Compound; Space group; Case; Theory; Remark; Ionization energy [eV]
CuGeAsS; R3m, rhombohedral; (112̄0) face, 3.8 Å film; r2SCAN+SOC; -; 5.41
LaBiO3; Pnma; (100) surface, 12.9 Å film; DFT-r2SCAN; -; 5.51
BiSO₃F; P2₁/m, monoclinic; (010) face, 14.2 Å film; HLE16; -; 8.08
ordered HgSe₀.₅Te₀.₅; Pmn2₁, orthorhombic; (100) face, 13.4 Å film; LAK; -; 5.18
ordered Sn₀.₅Ge₀.₅Te; Fdd2, orthorhombic; (100) face, 19.4 Å film; HISS+SOC; -; 4.78
In2TeSe; Cm; sheet, 4 layers; r2SCAN+D3(BJ); doubtful; 5.35
TiNbO₄; Pmma, orthorhombic; (100) face, 5.8 Å film; DFT-HSE06; -; 4.37
K₂NaScF₆; I4/m, tetragonal; (100) face, 11.9 Å film; DFT-PBEsol; -; 6.80